Computed values

Cd1 O2 Zn1 (Pna2₁) by r²SCAN (remark: signs depend on the cell's orientation) → piezoelectric stress coefficient e15 -0.54 C m⁻², piezoelectric stress coefficient e24 -0.52 C m⁻², piezoelectric stress coefficient e31 -0.64 C m⁻², piezoelectric stress coefficient e32 -0.70 C m⁻², piezoelectric stress coefficient e33 1.45 C m⁻²
La2 O4 (Amm2) by r²SCAN (remark: signs depend on the cell's orientation) → piezoelectric stress coefficient e15 0.43 C m⁻², piezoelectric stress coefficient e24 0.63 C m⁻², piezoelectric stress coefficient e31 0.61 C m⁻², piezoelectric stress coefficient e32 0.64 C m⁻², piezoelectric stress coefficient e33 0.55 C m⁻²
Al2Te2Se (Imm2) by r²SCAN+rVV10 and r²SCAN (remark: signs depend on the cell's orientation) → piezoelectric stress coefficient e15 0.12 C m⁻², piezoelectric stress coefficient e24 0.24 C m⁻², piezoelectric stress coefficient e31 0.10 C m⁻², piezoelectric stress coefficient e32 0.08 C m⁻², piezoelectric stress coefficient e33 0.06 C m⁻²
wurtzite lithium iodide by r²SCAN+rVV10 and r²SCAN (remark: signs depend on the cell's orientation) → piezoelectric stress coefficient e15 -0.09 C m⁻², piezoelectric stress coefficient e31 -0.11 C m⁻², piezoelectric stress coefficient e33 0.20 C m⁻²